Crystal	Space group	Method	Remark	Relative energy E_rel (reference: Pmma ordering) [meV/atom]
O2 Pb1 Sn1	P2₁/m, monoclinic	PBE+D3(BJ)	-	-4.632
ordered Ta₀.₅Nb₀.₅N	Pmmn, orthorhombic	PBE	doubtful: it includes the strain energy of another functional's geometry	-1.396